beta1-AlCu₃, under biaxial strain of +2.4% in the (001) plane, other dimensions fixed; LDA (VWN); N(E) within ~0.2 eV of EF: 0.271 states/eV per atom; avg. Fermi velocity vF: 11.82 10⁵ m/s